Computed values

| Formula | Space group | System | Functional | Result |
|---|---|---|---|---|
| tetragonal LiVN2 | I-42d, no. 122 | - | r2SCAN | ρ_calc 3.17 g/cc; E_compound − E_competing phases 20 meV/atom; E_coh 4.95 eV/atom |
| monoclinic Ga2Te3 (gallium(III) telluride) | Cc, no. 9 | temperature: 600, bands: hse06, carriers: holes, doping: 19 | strained cells' stresses (r2SCAN+rVV10) | input longitudinal modulus for the AMSET calculation 57 GPa |
| WMoO6 | R3 | - | r2SCAN+U | ρ_calc 5.81 g/cc; E_compound − E_competing phases 19 meV/atom |
| orthorhombic Ba2Gd2Cu2Ti2O11 | Pmc2_1, no. 26 | - | derived from displacements and Berry phases for the dielectric response (r2SCAN+U) | mean polar phonon frequency 165 cm^-1 |
| trigonal Sc3SeS2 | P-3m1, no. 164 | - | linear response in r2SCAN | dimensionless e-ph coupling constant 0.83 |
| tetragonal Mo3Tc2Si3 | I4/m, no. 87 | - | r2SCAN | shear modulus G 106 GPa; E 281 GPa |
| monoclinic K2InAlSn4 | Cc, no. 9 | - | r2SCAN+rVV10 | ρ_calc 4.74 g/cc; E_compound − E_competing phases 5 meV/atom; E_coh 3.01 eV/atom |
| orthorhombic CdZn3Se4(100) surface | Pmn2_1, no. 31 | - | r2SCAN+rVV10 | surface energy 0.48 J/m² |